First-principles data

Calculations on H interstitial in amorphous In-Ga-Zn-O (In:Ga:Zn = 1:3:6) (S4 (154-atom structural model)) with DD-PBE0 (remark: a learned potential made the glass; the activation energy is too high, to judge by measurements) yield a long-range migration barrier from the deepest site (charge +1) of 1.21 eV. Calculations on Sc-doped polar orthorhombic ZrO₂ (Pca2₁) with Sc on 6.25% of cation sites and charge-compensating vacancies on 1.56% of O sites ((111) film, -1% epitaxial strain, one Zr₃₀Sc₂O₆₃ SQS supercell) with DFT-PBEsol (remark: not checked against measurements) yield a lattice constant a of 5.221 Å, a lattice constant b of 5.027 Å and a lattice constant c of 5.074 Å. Calculations on a nearest-neighbor Sn_Si–Hᵢ pair in diamond cubic Si [Fd-3m] (charge 0, spin 1/2, about C3v symmetry, nucleus: H with 1 Si at 1.56 Å, part of the defect, 4.39 Å from the atom with the most spin) with DD-PBE0 on HSE06 geometries (remark: this charge is never the stable one; sensitive to the k-mesh) yield a net spin on the atom (in its Voronoi cell) of 0.064 electrons. With ωB97X-D3(BJ), we obtain for gaseous TaBr2⁻ (triplet, anion of: tantalum dibromide) (remark: a ground state's spin is unsure) a zero-point energy of 0.033 eV. Calculations on an In atom (neighbours O at 2.10, 2.17, 2.19, 2.21, 2.25 and 2.34 Å; nearest metal Ga at 2.97 Å; 4.35 Å from the defect) at an O vacancy (charge +1; the missing O was bonded to 1 Ga and 2 Zn; nearest metals Ga at 1.7 Å, Zn at 2.1 Å, Zn at 2.4 Å, Ga at 3.2 Å and Ga at 3.4 Å) in InGaZnO₄ with an amorphous structure with HSE06 on r²SCAN geometries (remark: not checked against measurements; a learned potential made the glass; it may ionize in a larger cell; this method's Ga and In couplings were 30 to 70% too small in two measured radicals; the isotropic part lacks core polarization; this form is never the stable one in HSE06) yield an isotropic ¹¹⁵In hyperfine coupling of 55.9 MHz, a principal ¹¹⁵In hyperfine value (smallest in size) of 55.2 MHz, a principal ¹¹⁵In hyperfine value (middle in size) of 55.4 MHz and a principal ¹¹⁵In hyperfine value (largest in size) of 57.0 MHz. Calculations on AlF₂(ads) → AlF(ads) + F(ads) on the Ir(111) surface with optB88-vdW//rev-vdW-DF2 (remark: the same calculation in rev-vdW-DF2 missed its lab check) yield an activation barrier from the adsorbed reactant of 1.29 eV. With harmonic transition-state theory on optB88-vdW//rev-vdW-DF2, we obtain for the reaction Mo(EtCp)2* → Mo(EtCp)* + (EtCp)* on Mo(110) (remark: the same calculation in rev-vdW-DF2 missed its lab check on barriers) a log10 of the forward rate constant in s⁻¹ (200 °C) of 8.4, a log10 of the forward rate constant in s⁻¹ (300 °C) of 9.2, a log10 of the forward rate constant in s⁻¹ (400 °C) of 9.8 and a log10 of the backward rate constant in s⁻¹ (300 °C, per site at unit coverages) of 9.6. Calculations on [TiO₂Cl(OH)]2- in aqueous media (tetrahedral configuration, multiplicity 1) with ωB97M-V/SMD//B3LYP-D4 with no outer waters yield a Wiberg bond order from Ti to Cl of 0.58, a Wiberg bond order from Ti to oxo of 1.48 and a Wiberg bond order from Ti to hydroxide of 0.69. With DFT (r2SCAN), we obtain for C on O's site next to interstitial H in α-Al2O3 [R-3c] (charge -1) (remark: such values missed their lab check) an initial-state O 1s binding-energy shift from the perfect crystal (one atom 2.9 Å from the defect's centre) of -0.68 eV and an initial-state O 1s binding-energy shift from the perfect crystal (one atom 3.0 Å from the defect's centre) of -0.74 eV. Calculations on the gas-phase reaction BiH2(OtBu) → BiH2(OH) + Me2C=CH2 with CCSD(T)//PBE0-D3(BJ) (remark: not checked against measurements) yield a reaction enthalpy at 298 K of 62.1 kJ/mol. Calculations on the etch reaction CuO(s) + 2 Hhfac(g) → Cu(hfac)2(g) + H2O(g) of bulk CuO [P21/c] with RPBE//r²SCAN+rVV10 (remark: only r2SCAN+rVV10 has a lab check's verdict; r2SCAN+rVV10 distorts this crystal's cell) yield an overall reaction energy per atom removed of -0.48 eV. Calculations on Rh cluster with 5 atoms on Ta(110) (most favorable adsorption geometry found, cluster unreacted with the surface) with DFT-PBEsol (remark: the same calculation in r2SCAN+rVV10 missed its lab check) yield a binding energy per atom against isolated adatoms (positive if bound) of 0.00 eV, an energy to detach one atom as an isolated adatom of 0.00 eV, an energy per atom relative to the bulk metal of -0.73 eV, a binding energy per atom against free atoms (positive if bound) of 7.41 eV and an energy to split into adsorbed clusters of 3 and 2 atoms of 0.15 eV. Calculations on a freestanding 0.95-nm-diameter nanowire oriented along the [10-10] direction of Os [P6₃/mmc] (24 atoms per unit cell) with PBEsol on rescaled r²SCAN geometries (remark: functionals differ widely on its moments) yield a density of states at the Fermi level of 1.59 states/(eV atom). Calculations on ion-pair production of [CH₂F]⁺ and [CH₂F]⁻ from CH₂FCH₂F by electron impact in the gas phase (parent molecule: 1,2-difluoroethane) with PBE0-D3(BJ)//ωB97X-D3(BJ) (remark: not checked against measurements) yield a thermochemical threshold energy at 0 K of 12.93 eV. Calculations on a surface Ti atom (bonded to 5 N, and to O of the adsorbate; 0.2 Å above the adsorbate-free surface's top heavy atom) beside intact adsorbed butanal on clean TiN(100) surface (θ = 0.86 nm⁻²) with r²SCAN ΔSCF on r²SCAN+rVV10 geometries (remark: its lab check passed, but had no case like this; its calibration, in a metal, may not carry over) yield a core-level Ti 2p3/2 binding energy (from the Fermi level, calibrated to one measured line) of 455.49 eV. Calculations on the gas-phase reaction GeH3I → GeH2 + HI with ωB97M(2)//PBE0-D3(BJ) (remark: not checked against measurements; the saddle lies below the separated products) yield an activation enthalpy at 298 K (one step) of 212.1 kJ/mol. With r²SCAN+rVV10, we obtain for P42/nmc-phase HfO₂ with 6.25% Y and 3.12% Ti cation substitution, compensated by vacancies on 1.56% of the O sites (fully relaxed, single Hf₂₉Y₂TiO₆₃ SQS) (remark: not checked against measurements) a shortest edge of the pseudocubic cell of 5.072 Å, a middle edge of the pseudocubic cell of 5.073 Å and a longest edge of the pseudocubic cell of 5.142 Å. With binary-encounter-Bethe (BEB) theory on Hartree-Fock orbitals with an ωB97M-V threshold, we obtain for gaseous SrBr2 (name: strontium dibromide) (remark: not checked against measurements) a total electron-impact ionization cross section at 70 eV of 12.6 Å², a total electron-impact ionization cross section at 100 eV of 11.4 Å², a total electron-impact ionization cross section at 200 eV of 8.20 Å², a total electron-impact ionization cross section at 500 eV of 4.45 Å² and a total electron-impact ionization cross section at 1000 eV of 2.61 Å². With DD-RSH-CAM, we obtain for Nb on Ge's site in zinc-blende GeSi [F-43m] a highest stable charge of 1 e and a lowest stable charge of -1 e. With DFT (r2SCAN), we obtain for an In atom (bonded to 6 O; 3.59 Å from the defect) at an O vacancy holding one H (charge +1; as H on metal; the missing O was bonded to 2 In and 2 Ga; nearest metals In at 2.0 Å, Ga at 2.3 Å, In at 2.3 Å, Ga at 2.4 Å and In at 2.9 Å) in a-InGaZnO (In:Ga:Zn = 3:2:1) (remark: not checked against measurements; a learned potential made the glass; without the cell's charged background, about 0.2 eV higher per unit of positive charge; with the core hole its sign may differ) an initial-state In 1s binding-energy shift (relative to its element's mean in the defect-free film) of 0.29 eV and an initial-state In 1s binding-energy shift (relative to the same atom without the defect) of 0.10 eV. With PBE0-D3(BJ)//ωB97X-D3(BJ), we obtain for gas-phase negative ion formation via e⁻ + AsHF₂ → AsHF⁻ + F (remark: not checked against measurements) a thermochemical threshold energy at 0 K of 3.34 eV. With rev-vdW-DF2, we obtain for the band of the Si-O stretch of OH bonded to Hf and Si (mixed with the motion of the slab's own bonds; one mode per cell) at the reacting site after the step O-HfCl3* + NH3 → O-HfCl2(NH2)* + HCl (earlier: HfCl4 binds at O-H and loses Cl as HCl) on α-cristobalite SiO₂(101) surface with 4.9 single silanol groups per nm² (cell area 1.6 nm²) (remark: such values missed their lab check in r2SCAN+rVV10; the product may have lower forms) a harmonic wavenumber of 806 cm-1. With r²SCAN+rVV10, we obtain for Hf(NMe2)4 adsorbed on bare Ge(100), with buckled dimers (p(2×2)) (coverage 0.78 per nm², intact) a deformation energy of the surface of 0.57 eV, a deformation energy of the adsorbate of 2.38 eV, an interaction energy of the deformed adsorbate and surface of -5.87 eV and a nonlocal dispersion term of the adsorption energy of -0.89 eV. Calculations on a free-standing (110) film of 6 cation layers cut from polar orthorhombic (Pca21) Hf0.5Zr0.5O2 (polar axis c, Hf and Zr in alternate planes, bare) with HSE06 on r²SCAN+rVV10 geometries (remark: this method missed its lab check; the k-mesh can miss a band edge) yield an ionisation energy (from the bulk band edge, mean of both faces) of 6.85 eV.